Calculated properties

Crystal, Symmetry, Case, Functional, Formation energy from the elements [eV per atom]
hexagonal Nb₂Ta₄C₃N₃, "P-62m, No. 189", 2/2 SL, PET-OMat-S (machine-learned potential), -0.74
Sc2TaNbO8, Pmmm, 1 + 1 superlattice, DFT (PBE), -3.11
monoclinic SnZrS₂Se₂, "C2, No. 5", 1/1 SL, DFT (PBE), -0.70
orthorhombic LuSbPNF₂, "Pmm2, No. 25", 1/1 SL, PET-MAD-S 1.6 (machine-learned potential), -1.75